Computed values

formula	symmetry	method	remark	formation energy [eV per atom]
ordered W0.5Mo0.5Si1.75Ge0.25	I4mm	r2SCAN+rVV10	doubtful: it includes the strain energy of another functional's geometry	-0.35